DFT results

HgCd7Se6Te2 (Amm2, orthorhombic), I_Se (site 4 of 4), 1-in-12 replacement by PBE (remark: doubtful: it includes the strain energy of another functional's geometry) → substitution energy 0.57 eV
BiPt2Y2Sb (R3m, rhombohedral), (11-20) surface plane, d_slab = 7.1 Å by PBE → mean distance to the nearest neighbour 2.806 Å, distance between the film's outermost nuclei 5.273 Å, shortest distance between two atoms 2.720 Å
GaIn2PAs2 (Cm, monoclinic), (010) surface plane, d_slab = 8.3 Å by PBEsol → surface energy 0.61 J/m2
NiTi, (010) film, about 10 Å thick by r2SCAN → density of states within about 0.2 eV of the Fermi level 0.891 states/eV per atom
H2ZnO2 (P-3m1, trigonal), nanosheet, 2 monolayers by HSE06@PBE → computed smallest direct gap 4.271 eV
PtBaSi3 (I4mm, tetragonal), Co_Pt, 1-in-5 replacement by PBEsol → lattice constant a 4.352 Å, lattice constant c 9.955 Å, mean distance from the doped site to its 5 nearest neighbours 2.305 Å, change in volume per atom -1.653 %
Heusler SnAg2Li, (110) surface plane, d_slab = 6.9 Å by PBEsol → mean distance to the nearest neighbour 2.744 Å, distance between the film's outermost nuclei 5.020 Å, shortest distance between two atoms 2.664 Å
CaCO, (100) film, about 9 Å thick, with B for the outermost C by LDA → work function 2.75 eV
Rb2SbCl6 (Fm-3m) by r2SCAN → density of states within about 0.4 eV of the Fermi level 0.256 states/eV per atom
Ga3AlAs4 (Amm2), neutral As-on-Ga antisite (site 2 of 2), 32-atom cell by PBEsol → mean outward shift of the defect site's first shell of neighbours 0.123 Å, largest shift of a host atom 0.143 Å
wurtzite magnesium telluride, (10-10) surface plane, d_slab = 15.8 Å by HSE06@PBE → computed band gap 3.22 eV; vs lab value: bulk MgTe (β, wurtzite, P63mc): band gap = 3.49 eV (direct)
IrLaP (I41md, tetragonal), (110) surface plane, d_slab = 5.8 Å by r2SCAN → density of states within about 0.2 eV of the Fermi level 0.425 states/eV per atom
Cd3SeTe2 (I-4m2) by PBEsol → lattice constant a 4.517 Å, lattice constant c 18.96 Å
SnMn3 (P63/mmc, hexagonal), (0001) surface plane, d_slab = 4.2 Å by vdW-DF-C09 → density of states within about 0.2 eV of the Fermi level 1.398 states/eV per atom, spin polarisation near the Fermi level 0.99 %, largest spin moment on one atom 2.561 μB
Na5Li3O4 (P-43m) by PBE → mean electron effective mass 0.41 m_e
Sb4Se3Te3 (Cm, monoclinic), nanosheet, 1L by PBE+D3(BJ) → mean distance to the nearest neighbour 2.873 Å, height between the outermost atoms 7.375 Å, lattice constant a 4.120 Å, lattice constant b 7.133 Å
Ag (Fm-3m), (001) surface, 8.2 Å film by PBE (remark: doubtful: it includes the strain energy of another functional's geometry) → surface energy 0.78 J/m2; vs lab value: Ag (Fm-3m): mean surface energy = 1.14 J/m²
PdCuFe2N (P4/mmm, tetragonal) by PBE → density of states within about 0.4 eV of the Fermi level 0.762 states/eV per atom, spin polarisation near the Fermi level -68.86 %, largest spin moment on one atom 2.608 μB
HfTi3Si4 (Pm), Sc substituting for Hf, 1 in 4 by r2SCAN (remark: doubtful: it includes the strain energy of another functional's geometry) → substitution energy 0.10 eV
IrCoSi4 (P4/mmm, tetragonal), (101) surface plane, d_slab = 6.4 Å by PBE → surface energy 1.12 J/m2
PdHfSi (Pnma, orthorhombic), (010) surface plane, d_slab = 7.7 Å by AM05 (remark: doubtful: it includes the strain energy of another functional's geometry) → surface energy 2.62 J/m2
SnCuP2 (I-42d, tetragonal) by PET-OMAD-S (machine-learned potential) → volume 20.7 Å³/atom
ZnCdO2 (P3m1, trigonal), V_O^0 (next to 1 Cd and 3 Zn), 32 atoms/cell by r2SCAN → mean outward shift of the defect site's first shell of neighbours -0.094 Å, largest shift of a host atom 0.468 Å
MoW2SnS8 (P3m1, trigonal), S_W^0 (site 1 of 2), 36-atom cell, μi = μi(pure element) by PET-MAD-S 1.6 (machine-learned potential) (remark: doubtful: it includes the strain energy of another functional's geometry) → formation energy 5.44 eV
galena (lead sulfide), (001) surface plane, d_slab = 8.8 Å by PBEsol → electron affinity 3.58 eV; vs lab value: PbS (Fm-3m): electron affinity = 4.6 eV (300 K)
ScNbS2Se2 (P3m1) by LDA (remark: doubtful) → density of states within about 0.4 eV of the Fermi level 0.723 states/eV per atom
AlGa5Sb5P (Cm, monoclinic) by PBE+D3(BJ) (remark: doubtful: it includes the strain energy of another functional's geometry) → formation energy -0.13 eV/atom
InGa3As2Sb2 (Fmm2) by PBE → longitudinal speed of sound in a polycrystal 4.082 km/s, transverse speed of sound in a polycrystal 2.365 km/s, elastic Debye temperature 256.6 K
BiAl3O6 (R3, rhombohedral) by PBE → volume 10.3 Å³/atom
boron nitride (Fmm2, orthorhombic), nanosheet, 3 monolayers by LDA → electron affinity 2.35 eV; vs lab value: BN (cubic, F-43m): electron affinity = -0.3 eV
NiRhAs (P4/nmm, tetragonal), Zn_As, 12.5% Zn substitution by PBEsol (remark: doubtful) → density of states within about 0.4 eV of the Fermi level 0.459 states/eV per atom
NiPtSi2 (Pmc21, orthorhombic), (010) surface plane, d_slab = 22.9 Å by LDA → density of states within about 0.2 eV of the Fermi level 0.367 states/eV per atom